First-principles data

With optB88-vdW//rev-vdW-DF2, we obtain for the reaction SiCl2CH3* → SiClCH3* + Cl* on Cu(111) (remark: not checked against measurements) a reaction energy at infinite separation of the adsorbed species of 0.09 eV.
With transition-state theory on optB88-vdW//r2SCAN+rVV10, we obtain for HfCl4 adsorbed on a full inhibitor layer of (dimethylamino)trimethylsilane (bound by SiMe3(NMe2) + H* → SiC3H9* + C2H7N; 2.7 per nm²) on a-MoO₃ with 4.1 OH/nm² (Mo native oxide model) (1.46 nm² periodic slab model) (remark: not checked against measurements; one patch of a glass that a learned potential made; with estimated vibrations) an E_a(molecular desorption, 250 °C) in the Arrhenius rate law of 1.04 eV, a 150 °C rate constant for desorption as the intact molecule, as log10(k/s⁻¹) of 5.4, a 250 °C rate constant for desorption as the intact molecule, as log10(k/s⁻¹) of 7.8 and a 350 °C rate constant for desorption as the intact molecule, as log10(k/s⁻¹) of 9.4.
Calculations on the gas-phase dissociative ionization e⁻ + c-C5HF7 → C5F7⁺ (SMILES FC1=[C]C(F)(F)C(F)(F)C1(F)F) (rearranged) + H + 2 e⁻ (parent molecule: 1,3,3,4,4,5,5-heptafluorocyclopentene) with ωB97M-V//ωB97X-D3(BJ) yield a thermochemical threshold at 0 K of 13.01 eV.
With scalar-relativistic r2SCAN, we obtain for the In–Hg pair (neutral atoms, isolated) (screened-to-unscreened ratio of the internuclear potential, for the lowest state found) (remark: not checked against measurements) a screening function of the repulsive pair potential at 2.6 Å of -6.92e-06 and a screening function of the repulsive pair potential at 2.8 Å of -1.49e-05.